Calculations on C12H15Cl2CoN4O (P-1) with r²SCAN+rVV10 yield an electrons per atom (filled shells, N 2p) of 3.7, a band centre from the valence band top (filled shells, N 2p) of -4.94 eV, an electrons per atom (filled shells, H 1s) of 0.6, a band centre from the valence band top (filled shells, H 1s) of -5.86 eV, an electrons per atom (filled shells, Cl 3p) of 5.6 and a band centre from the valence band top (filled shells, Cl 3p) of -1.06 eV.
With r2SCAN, we obtain for Ru₆GaAl₅ (No. 71) a volume of 13.3 Å³/atom.
Calculations on Y₃NiGa₂Al₃ (No. 189) with r2SCAN yield an interband ε2 (0.5 eV) of 36, an interband ε2 (0.75 eV) of 31, an interband ε2 (1 eV) of 24, an interband ε2 (1.25 eV) of 24, an interband ε2 (1.5 eV) of 31 and an interband ε2 (2 eV) of 22.
Calculations on Ca₂RhIn₆ (No. 164) with r2SCAN yield an absorption of a small sphere in water (400 to 700 nm) of 17 μm²/μm³ and an absorption of a small sphere in water (700 to 1350 nm) of 3.5 μm²/μm³.
With r2SCAN, we obtain for LaPt₂ZnGa (No. 119) a shear modulus of 15.5 GPa, a Young's modulus of 44.5 GPa, a Poisson ratio of 0.44, a density of 11.2 g/cm³, a hydrostatic bulk modulus of 120 GPa and a universal anisotropy index of 3.7.
With r2SCAN, we obtain for ThSc₄Mg₃ (No. 123) a field gradient Vzz (Th) of -24.5 ×10²¹ V/m², a field gradient's asymmetry (Th) of 0.00, a quadrupole coupling size (Th) of 1846 MHz and a highest NQR line (Th) of 554 MHz.
With r2SCAN, we obtain for Sc₃Au₅ (No. 189) a states at the Fermi level of 0.57 per eV per atom.
With r2SCAN, we obtain for Mg₆ZnSn (No. 38) a states at the Fermi level of 0.36 per eV per atom.